Calculated properties

formula & system & functional & remark & E$_{b}$ (positive if bound) relative to an isolated OH radical at fixed charge 0 [eV] & binding energy of OH (positive for bound) referenced to the free OH radical, E$_{F}$ at the valence-band maximum of Si [eV] & passivation energy relative to a free OH radical (positive for binding), mid-gap Fermi level in Si [eV] & binding energy relative to an isolated OH radical (positive if bound), E$_{F}$ at the Si conduction-band minimum [eV] \\
\hline
a Si dangling bond (backed by three Si) with added OH near the interface of Al2O3 on Si(001) & 0.6 Å into the Si from interface 2, the lower (001) face of Si against Al2O3 & DFT (r2SCAN) & one site in one model; the site was built around H, so may be tight; a lower structure may be missing; its depth differs with its charge; not checked against measurements & 4.93 & 4.93 & 4.93 & 4.67 \\